First-principles data

| compound | system | theory | remark | result |
|---|---|---|---|---|
| Al2O3 on GaN(0001) | O atom (bonded to 2 Al at 1.80 to 1.87 Å and 1 Ga at 1.84 Å; 2.9 Å from the defect's centre; 0.7 Å into the amorphous Al2O3 from the interface at the Ga face (0001) of GaN) at an O vacancy with added 2 H (charge 0; 0.7 Å into the amorphous Al2O3 from the interface at the Ga face (0001) of GaN) in a stack | HSE06 ΔSCF | atoms' shifts narrowly missed their lab check; one small model of the interface; the glass has partly ordered | O 1s BE shift vs. the same atom without the defect 0.06 eV |
| SiO2 on the polar faces of GaN | Ga atom (bonded to 1 F at 1.78 Å and 3 N at 1.93 to 1.95 Å; bonded to the added F; 0.8 Å into the GaN from the interface at the Ga face (0001) of GaN) at a Ga dangling bond (backed by three N) with added F (charge 0; at the interface at the Ga face (0001) of GaN) in a stack | PBEsol ΔSCF on HSE06 geometries | atoms' shifts narrowly missed their lab check; one small model of the interface | Ga 2p BE shift vs. the same atom without the defect 0.39 eV; initial-state term of ΔEB(Ga 2p) relative to the same atom in the defect-free model 0.06 eV; final-state term of ΔEB(Ga 2p) relative to the same atom in the defect-free model 0.33 eV |
| CuCl2(001) | top Cu atom (originally bonded to 4 Cl) carrying 2 tfac (the surface has 2 Cl fewer; tfac = trifluoroacetylacetonate), 1.67 nm² cell | r2SCAN+rVV10 | a lower magnetic state may exist; a state is an ion pair, not a neutral adsorbed molecule; its electronic state is in doubt | Cu Bader charge 1.29 e; total ligand charge from Bader analysis -0.88 e; outward relaxation of the Cu atom 4.11 Å; number of unbroken bonds between the Cu atom and the surface 0 |
| surface-bound SiI3N(C(CH3)(NCH(CH3)2))(CH(CH3)2) splitting into surface-bound iPr-amd and SiI3 on NiSi(010) with Ni/Si termination (axes b < a < c) | iPr-amd: N,N'-diisopropylacetamidinate | harmonic transition-state theory on optB88-vdW//rev-vdW-DF2 | the same calculation in rev-vdW-DF2 missed its lab check on barriers; an adsorbate has partly split; the surface itself rearranges; a lower path, on which other bonds change too, may exist; only an estimate, as no saddle converged; further bonds break past the saddle | log10 of the backward rate constant in site⁻¹ s⁻¹ at 300 °C and unit coverages -17.0 |